First-principles data

[collision theory for hard spheres 5 Å across] protonolysis reaction Al(C₂H₅)₃(g) + HCOOH(g) → Al(C₂H₅)₂(HCOO)(g) + C₂H₆(g) (remark: not checked against measurements; no saddle was found, and the real rate may be far lower): base-10 logarithm of an upper limit to the limiting high-pressure rate constant k∞ in cm³ molecule⁻¹ s⁻¹ at 100 °C = -9.4, base-10 logarithm of an upper limit to the limiting high-pressure rate constant k∞ in cm³ molecule⁻¹ s⁻¹ at 200 °C = -9.4, base-10 logarithm of an upper limit to the limiting high-pressure rate constant k∞ in cm³ molecule⁻¹ s⁻¹ at 300 °C = -9.3, base-10 logarithm of an upper limit to the limiting high-pressure rate constant k∞ in cm³ molecule⁻¹ s⁻¹ at 400 °C = -9.3
[collision-limit rate theory on PW6B95-D3(BJ)//ωB97X-D3(BJ)] the gas-phase ligand exchange Co(tmeda)Cl2 + AlH3 → CoH(tmeda)Cl + AlH2Cl, tmeda: tetramethylethylenediamine (remark: not checked against measurements; no saddle was found, and the real rate may be far lower; the pair may be trapped as a complex): base-10 logarithm of an upper limit to the limiting high-pressure rate constant k∞ in cm³ molecule⁻¹ s⁻¹ at 100 °C = -11.2, base-10 logarithm of an upper limit to the limiting high-pressure rate constant k∞ in cm³ molecule⁻¹ s⁻¹ at 200 °C = -10.5, base-10 logarithm of an upper limit to the limiting high-pressure rate constant k∞ in cm³ molecule⁻¹ s⁻¹ at 300 °C = -10.0, base-10 logarithm of an upper limit to the limiting high-pressure rate constant k∞ in cm³ molecule⁻¹ s⁻¹ at 400 °C = -9.7
[collision-limit rate theory on r²SCAN-D4//ωB97X-D3(BJ)] gas-phase ligand exchange Ni(CH2CHCH2)Cp + AlI3 → NiCpI + Al(CH2CHCH2)I2 (remark: not checked against measurements; no saddle was found, and the real rate may be far lower; needs a change of spin, so may be far slower): upper-bound log10 k_inf (triplet pathway, T = 100 °C, k_inf in cm3 molecule-1 s-1) = -17.2, upper-bound log10 k_inf (triplet pathway, T = 200 °C, k_inf in cm3 molecule-1 s-1) = -15.2, upper-bound log10 k_inf (triplet pathway, T = 300 °C, k_inf in cm3 molecule-1 s-1) = -14.0, upper-bound log10 k_inf (triplet pathway, T = 400 °C, k_inf in cm3 molecule-1 s-1) = -13.1
[collision-limit rate theory on r²SCAN-D4//ωB97X-D3(BJ)] ligand redistribution MoBr₄(g) + AlCl₃(g) → MoBr₃Cl(g) + AlBrCl₂(g) (remark: not checked against measurements; no saddle was found, and the real rate may be far lower): base-10 logarithm of an upper limit to the limiting high-pressure rate constant k∞ in cm³ molecule⁻¹ s⁻¹ at 100 °C = -9.9, base-10 logarithm of an upper limit to the limiting high-pressure rate constant k∞ in cm³ molecule⁻¹ s⁻¹ at 200 °C = -9.8, base-10 logarithm of an upper limit to the limiting high-pressure rate constant k∞ in cm³ molecule⁻¹ s⁻¹ at 300 °C = -9.7, base-10 logarithm of an upper limit to the limiting high-pressure rate constant k∞ in cm³ molecule⁻¹ s⁻¹ at 400 °C = -9.6
[collision-limit rate theory on ωB97M-V//ωB97X-D3(BJ)] ligand redistribution TaI₅(g) + Al(CH₃)₂Cl(g) → TaClI₄(g) + Al(CH₃)₂I(g) (remark: not checked against measurements; no saddle was found, and the real rate may be far lower): base-10 logarithm of an upper limit to the limiting high-pressure rate constant k∞ in cm³ molecule⁻¹ s⁻¹ at 100 °C = -9.6, base-10 logarithm of an upper limit to the limiting high-pressure rate constant k∞ in cm³ molecule⁻¹ s⁻¹ at 200 °C = -9.6, base-10 logarithm of an upper limit to the limiting high-pressure rate constant k∞ in cm³ molecule⁻¹ s⁻¹ at 300 °C = -9.6, base-10 logarithm of an upper limit to the limiting high-pressure rate constant k∞ in cm³ molecule⁻¹ s⁻¹ at 400 °C = -9.5
[collision theory for hard spheres 5 Å across] insertion reaction TaCl₅ + SiCl₂ → Ta(SiCl₃)Cl₄ in the gas phase (remark: not checked against measurements; no saddle was found, and the real rate may be far lower; may be far slower at low pressure): base-10 logarithm of an upper limit to the limiting high-pressure rate constant k∞ in cm³ molecule⁻¹ s⁻¹ at 100 °C = -9.6, base-10 logarithm of an upper limit to the limiting high-pressure rate constant k∞ in cm³ molecule⁻¹ s⁻¹ at 200 °C = -9.5, base-10 logarithm of an upper limit to the limiting high-pressure rate constant k∞ in cm³ molecule⁻¹ s⁻¹ at 300 °C = -9.5, base-10 logarithm of an upper limit to the limiting high-pressure rate constant k∞ in cm³ molecule⁻¹ s⁻¹ at 400 °C = -9.5
[collision-limit rate theory on PW6B95-D3(BJ)//ωB97X-D3(BJ)] ligand redistribution ZrF₄(g) + AlH(CH₃)₂(g) → ZrHF₃(g) + Al(CH₃)₂F(g) (remark: not checked against measurements; no saddle was found, and the real rate may be far lower; the pair may be trapped as a complex): base-10 logarithm of an upper limit to the limiting high-pressure rate constant k∞ in cm³ molecule⁻¹ s⁻¹ at 100 °C = -12.1, base-10 logarithm of an upper limit to the limiting high-pressure rate constant k∞ in cm³ molecule⁻¹ s⁻¹ at 200 °C = -11.4, base-10 logarithm of an upper limit to the limiting high-pressure rate constant k∞ in cm³ molecule⁻¹ s⁻¹ at 300 °C = -10.9, base-10 logarithm of an upper limit to the limiting high-pressure rate constant k∞ in cm³ molecule⁻¹ s⁻¹ at 400 °C = -10.5
[collision-limit rate theory on CCSD(T)//ωB97X-D3(BJ)] protonolysis reaction ScBr₃(g) + N₂H₄(g) → Sc(NH₂NH)Br₂(g) + HBr(g) (remark: the same calculation in ωB97M-V missed its lab check on rates; no saddle was found, and the real rate may be far lower; the pair may be trapped as a complex; a second search found a slower path, over a saddle): base-10 logarithm of an upper limit to the limiting high-pressure rate constant k∞ in cm³ molecule⁻¹ s⁻¹ at 100 °C = -11.8, base-10 logarithm of an upper limit to the limiting high-pressure rate constant k∞ in cm³ molecule⁻¹ s⁻¹ at 200 °C = -11.3, base-10 logarithm of an upper limit to the limiting high-pressure rate constant k∞ in cm³ molecule⁻¹ s⁻¹ at 300 °C = -11.0, base-10 logarithm of an upper limit to the limiting high-pressure rate constant k∞ in cm³ molecule⁻¹ s⁻¹ at 400 °C = -10.7